## CCu₃Zr₃ [Fd3̄m, No. 227]
PBEsol+DMFT at 600 K with a fixed double counting, paramagnetic results
DMFT bandgap Eg in the PM phase: 0.0 eV
DMFT mass enhancement 1/Z: 1.00
DMFT-calculated electronic heat capacity coefficient per f.u.: 9.7 mJ/(mol K²)
maximum root-mean-square z component of the instantaneous local moment in DMFT: 0.38 μ_B
largest long-lived local moment along one axis in paramagnetic DMFT: 0.00 μ_B

## emplectite (BiCuS₂)
r2SCAN+rVV10 results
computed lowest direct bandgap: 0.88 eV
experiment: band gap = 1.65 eV